Simulation summary

| Compound | Space group | Case | measured | Method | Remark | Result |
|---|---|---|---|---|---|---|
| RaIrO3 | Pnma | - | - | DFT-r2SCAN | - | E_form -1.8 eV/atom |
| ordered BeTe0.5Se0.5 | Cmmm | (3 3 1) facet | - | r2SCAN+rVV10 | - | E_surf 0.5 J m-2 |
| SrCu6In6 | Immm | (001) surface | - | DFT-r2SCAN | - | E_surf 0.8 J m-2 |
| AlTaO4 | C2/m | - | AlTaO4 (alumotantite, Pbcn): density = 7.47 g/cm³ | r2SCANh | - | computed min. direct gap 5.90 eV; density ρ 6.45 g/cm³; formation energy with respect to competing phases 9 meV per atom |
| Hf4AsN4Te | P-6m2 | - | - | DFT-r2SCAN | - | ħω_p (minimum over directions) 0.08 eV; plasma frequency maximized over polarization directions 3.34 eV; plasma energy along the a direction 3.34 eV; intraband plasma frequency for b-axis polarisation 3.34 eV; c-axis plasma frequency 0.08 eV; Fermi velocity (RMS average) 5.35 10⁵ m/s |
| LiAuF6 | R-3 | - | - | r2SCAN+rVV10 | - | magnetic moment per atom 0.0 μB/atom |
| Ti5AlGeSi8 | Amm2 | - | - | DFT-r2SCAN | - | magnetic moment per atom 0.0 μB/atom |
| Pd2PtBi2Sb | P63/mmc | - | - | r2SCAN+rVV10 | - | V/N 22 Å³/atom |
| Ca5Sn2As6 | Pbam | - | - | G0W0 with spin-orbit coupling | - | computed bandgap energy 1.0 eV |
| Zr3WRe5 | R-3 | (2-1-13) facet | - | DFT-r2SCAN | - | E_surf 3.0 J m-2 |
| CaSbAsO6 | P312 | - | - | r2SCAN+rVV10 | - | bulk modulus B_0 125 GPa |
| Tc3Ge2As | Pnma | - | - | r2SCAN+rVV10 | the magnetic order is undecided | max. atomic moment 0.25 Bohr magnetons; net magnetization 0.00 T; abs((N_↑ − N_↓)/(N_↑ + N_↓)) at E_F 0.00 %; energy change from FM to the most stable non-FM ordering -2 meV per magnetic atom |
| Na4Nb2SbAsO12 | C2 | - | - | DFT-r2SCAN | - | computed bandgap energy 3.3 eV |
| Ca11Si4O19 | Cm | - | - | DFT-r2SCAN | - | magnetic moment per atom 0.0 μB/atom |
| VBe2C2 | P-3m1 | - | - | DFT-r2SCAN | - | E_form -0.3 eV/atom |
| BiGaO3 | Cmc21 | (1 3 0) facet | - | DFT-r2SCAN | - | E_surf 0.7 J m-2 |
| KTlTiO3 | P21/m | - | - | DFT-HSE06 | - | computed bandgap energy 2.6 eV |
| GdIn17As6Se36 | P1 | - | - | r2SCAN+rVV10 | - | E_form -0.6 eV/atom |
| CoSiTe | P21/c | (1 0 0) facet, without spin polarization | - | r2SCAN+rVV10 | - | E_surf 1.0 J m-2 |
| Sc9Ti3N13 | R3 | - | - | DFT-r2SCAN | - | E_form -2.0 eV/atom |
| TaAg6Al2 | I4/mmm | (0 0 1) facet, slab: large | - | the study of adsorption in HSE06 (starting from r2SCAN's structures) | - | HSE06-calculated oxygen adsorption energy ΔE_O 1.48 eV |
| Ga2Al7 | Immm | - | - | DFT-r2SCAN | - | V/N 16 Å³/atom |
| Zn16Ge15BiSb31Po | P1 | - | - | HSEsol | - | V/N 28 Å³/atom |
| Zr5TiMo12O47Se | P1 | - | - | r2SCAN+rVV10 | - | shear elastic modulus 18 GPa; elastic modulus (E) 44 GPa |
| Ni2InRuO6 | R3 | - | - | DFT-r2SCAN | - | V/N 11 Å³/atom |
| PtRhO4 | P2/m | - | - | DFT-r2SCAN | - | E_form -0.8 eV/atom |
| BeMoN2 | P63mc | - | - | DFT-HSE06 | - | computed min. direct gap 1.91 eV |
| ScW2N4 | Pnnm | - | - | DFT-r2SCAN | - | magnetic moment per atom 0.0 μB/atom |
| Y5Si3C | P63/mcm | (20-21) facet | - | DFT-r2SCAN | - | E_surf 1.2 J m-2 |
| Ag2In2SiS6 | Cc | - | band gap = 2.41 eV (monoclinic), optical gap = 2.0 eV (single crystal, 300 K) | DFT-HSE06 | - | computed min. direct gap 2.09 eV; computed E_g^SOC 2.09 eV |
| Ti4WGe3 | I4/mcm | (0 0 1) facet | - | DFT-r2SCAN | - | work function φ 3.9 eV |
| Ir5Al8 | Pm-3m | - | - | DFT-r2SCAN | - | shear elastic modulus 76 GPa; elastic modulus (E) 200 GPa |